Simulation summary

Compound  Space group  System  Functional  Remark  Hole mass (harmonic mean over directions) [m_e]
Ge4S2TeSe  Pm  1/1 SL  LAK  doubtful: the gap is so narrow that the bands may be inverted  0.060
Zn4TeSSe2  P3m1  2/2 SL  LDA  -  0.255
scandium lutetium oxide ScLuO3  P3m1  -  GGA-PBE  -  0.805
A-type yttrium(III) oxide  -  -  GGA-PBEsol  -  0.866
Cs2CdPbF6  R-3m  2 + 2 superlattice  GGA-PBEsol  -  1.637
magnesium cadmium chloride MgCdCl4  C2/m  -  PBE+D3  doubtful  1.453
CdHg2Zn3Se3S3  Cm  1/1 SL  r²SCAN  -  0.194
Sn2Ge2TeSSe2  Pm  1/1 SL  rev-vdW-DF2  -  0.435
In2GaAlAs2P2  Pmm2  2/2 SL  LDA  -  0.135
AsSI (arsenic sulfoiodide)  Pnma  -  LDA  -  0.525
scandium indium gallium nitride ScIn2GaN4  R-3m  -  optB88-vdW  -  0.465
Cd4Zn2Se3S3  Pm  1 + 1 superlattice  GGA-PBEsol  -  0.224
CuAu-ordered GaInP2  P-4m2  -  GGA-PBEsol  -  0.130
potassium silver tantalum oxide KAgTa2O6  P4/mmm  1/1 SL  GGA-PBEsol  doubtful  1.624
Mo2SSe3  P3m1  -  RPBE  -  0.845
Al3Ga3P4As2  Cm  1/1 SL  MS2  -  0.264